Task: estimate the DFT (r2SCAN) result for Pd8Si [I4/mmm].
Answer: formation energy per atom -0.2 eV/atom

Task: estimate the DFT (PBEsol) result for Zr2Y2N3 [C2/m].
Answer: bulk modulus B 160 GPa

Q: What does r2SCAN+rVV10 give for In2Te5(II) [C2/c]?
A: The formation energy per atom is -0.3 eV/atom.
Experiment gives In2Te5 (phase not stated) a formation enthalpy of -175.3 kJ/mol (298.15 K).

Q: What does r2SCAN+rVV10 give for the (11-1) surface of AgCd2GaSe4 [Cm]?
A: The surface energy γ is 0.4 J/m².

Q: What does DFT (r2SCAN) give for Ni2MgLa [Pnma]?
A: The bulk modulus B is 71 GPa.

Task: estimate the r2SCAN+rVV10 result for BiAu2Er5 [I4/mcm].
Answer: shear modulus of elasticity 29 GPa and elastic modulus (E) 77 GPa

Q: What does hybrid DFT (HSE06) give for LiSbF6 [Fm-3m]?
A: The calculated smallest direct gap is 7.61 eV and the calculated band gap with SOC is 7.61 eV.

Q: What does DFT (r2SCAN) give for SnMg2N [P63/mmc]?
A: The volume per atom is 17 Å3/atom.

Task: estimate the DFT (r2SCAN) result for an isolated Ge solute atom in Hf3BN2 [Immm].
Answer: Ge solution enthalpy 1.80 eV, Ge solution enthalpy at saturation 3.35 eV and Ge-induced volume change per dopant atom 11.2 Å³

Task: estimate the DFT (r2SCAN) result for Re2CrO8 [P-3m1].
Answer: volume per atom 15 Å3/atom

Q: What does r2SCAN+rVV10 give for CaMg8Cu4 [I4/mmm]?
A: The formation energy per atom is -0.1 eV/atom.

Task: estimate the G0W0 with spin-orbit coupling result for Ba2YBiO6 [R-3].
Answer: calculated band gap Eg 4.3 eV

Task: estimate the hybrid DFT (HSE06) result for BiMg2O6As [Cmcm].
Answer: calculated smallest direct gap 4.86 eV, calculated band gap with SOC 4.48 eV, theoretical density 5.41 g/cc and energy relative to the most stable decomposition products 7 meV atom⁻¹

Q: What does DFT (r2SCAN) give for 12R-Ru3ZrBa4O12?
A: The theoretical density is 6.70 g/cc, the energy relative to the most stable decomposition products is -8 meV atom⁻¹ and the crystal binding energy relative to isolated atoms is 5.79 eV/atom.

Q: What does DFT (r2SCAN) give for the (100) surface of CaPd5Ge2 [Immm]?
A: The work function Φ is 4.2 eV.

Q: What does r2SCAN+rVV10 give for sylvanite (AuAgTe4)?
A: The formation energy per atom is -0.1 eV/atom.

Task: estimate the DFT (r2SCAN) result for the (20-21) surface plane of Al3BC3 [P63/mmc] (remark: may be polar).
Answer: surface energy γ 2.0 J/m²

Q: What does DFT (r2SCAN) give for the (20-21) surface of δ-MoN [P63mc]?
A: The surface energy γ is 2.4 J/m².

Task: estimate the DFT (r2SCAN) result for TaGe2 [P6222].
Answer: shear modulus of elasticity 116 GPa and elastic modulus (E) 282 GPa

Q: What does r2SCAN+rVV10 give for the (11-1) surface plane of BiTeSe4 [P2/m]?
A: The surface energy γ is 0.3 J/m².

Task: estimate the DFT (r2SCAN) result for Sn7Cu5 [I4mm].
Answer: volume per atom 20 Å3/atom

Task: estimate the DFT (r2SCAN) result for the (201) surface of K4Nb2O7 [C2/m] (remark: perhaps lowered by a distortion).
Answer: surface energy γ 0.3 J/m²

Q: What does DFT (r2SCAN) give for an isolated Cu solute atom in ZrHf5N6 [C2/m]?
A: The Cu solution enthalpy is 1.16 eV, the Cu solution enthalpy at saturation is 1.16 eV, the Cu-induced volume change per dopant atom is -1.7 Å³ and the heat of solution at saturation minus that from the element is 0.00 eV.

Q: What does HSE06+D3 give for MoHfSb4 [Cm]?
A: The calculated band gap Eg is 0.0 eV.

Q: What does DFT (r2SCAN) give for TmNiSi2 [Cmcm] (remark: 4f levels left out)?
A: The calculated band gap Eg is 0.0 eV.

Task: estimate the hybrid DFT (HSE06) result for BeMgSe2 [Pna21].
Answer: calculated smallest direct gap 4.12 eV

Task: estimate the DFT (r2SCAN) result for HfHoGe [P4/nmm].
Answer: theoretical density 10.26 g/cc and total density of states (TDOS) at EF 0.61 per eV per atom

Q: What does QSGW give for CaC2O2N2 [R3c]?
A: The minimum direct band gap (QSGW) is 7.37 eV.

Task: estimate the DFT (r2SCAN) result for SnZr3N [Cmcm].
Answer: theoretical density 7.35 g/cc, energy relative to the most stable decomposition products -7 meV atom⁻¹, crystal binding energy relative to isolated atoms 6.17 eV/atom and total density of states (TDOS) at EF 0.39 per eV per atom

Q: What does DFT (r2SCAN) give for TiWP2 [Imm2]?
A: The formation energy per atom is -0.9 eV/atom.

Q: What does r2SCANh give for Zr7CrPb8O24 [Pm-3m]?
A: The net magnetization is 0.1 μ_B/atom.

Task: estimate the DFT (r2SCAN) result for Ni2NdGe2 [I4/mmm].
Answer: bulk modulus B 122 GPa